| compound | system | functional | remark | result |
|---|---|---|---|---|
| addition reaction RuO4 + GeH4 → RuO2(GeH3O)(OH) in the gas phase | - | ωB97X-D3(BJ) | - | internuclear distance R(H-Ge) of the ruptured bond in the reaction product 3.92 Å; product Mayer bond order for the broken hydrogen–germanium bond 0.00; d(H–O) of the new bond in the product 0.97 Å; Mayer's bond order for the new hydrogen-oxygen bond in the reaction product 0.93; d(Ge–O) of the new bond in the product 1.80 Å; Mayer's bond order for the new germanium-oxygen bond in the reaction product 0.87 |
| rutile (titania) | Cr substitutional on Ti, spin-polarized, total moment 2 μB at charge state 0 and 3 μB at charge state -1 | DD-r2SCAN | depends on the cell's size; such values missed their lab check | vertical PL energy, conduction band electron captured by the defect at q = 0 1.39 eV; vertical photoionization energy for electron emission from charge state -1 3.34 eV |
| reaction Ir(EtCp)(chd)* → Ir(cyclo[CH2CHCHCHCHCH])(EtCp)* + H* on Ir(111) precovered with 1.2 (EtCp) per nm² | 1.61 nm² cell, chd: 1,3-cyclohexadiene | r2SCAN+rVV10//rev-vdW-DF2 | the same calculation in rev-vdW-DF2 missed its lab check on clean surfaces' barriers; any barrier to entering the layer is left out | saddle-point energy with respect to the gaseous reactant -0.52 eV |
| amorphous gallium zinc oxide with an atomic Ga:Zn ratio of 2:1 | O atom (bonded to 1 Ga and 3 Zn; 3.50 Å from the defect) at interstitial H (charge -1; as a hydroxyl; nearest metals Ga at 2.4 Å, Ga at 2.6 Å, Ga at 2.8 Å, Ga at 2.9 Å and Ga at 3.1 Å) | r2SCAN | not checked against measurements; a learned potential made the glass; metals trap two of the electrons; without the cell's charged background, about 0.2 eV higher per unit of positive charge; with the core hole its sign may differ | initial-state O 1s binding energy relative to the average for oxygen in the defect-free film 0.39 eV; initial-state O 1s core-level binding energy shift relative to the same atom in the defect-free structure 0.08 eV |